Formula & Symmetry & Functional & Result \\
\hline
TaTl2KSe4 & #121 & r²SCAN+rVV10 shifted to the HSE06 gap & ordinary index no at 589 nm (E ⊥ c) 2.88; refractive index nc at 589 nm 2.62 \\
PdCa8N4 & #216 & r²SCAN & electron effective mass 1.80 m_0 \\